DFT results

β-Sn3N4 (P63/m), (0001) surface, 3.5 Å film / PBEsol+D3 / E_vac − E_CBM: 4.82 eV
SnGeTe2 (Cm), (010) slab, 6.4-Å-thick slab / PBE / E_vac − E_CBM: 4.18 eV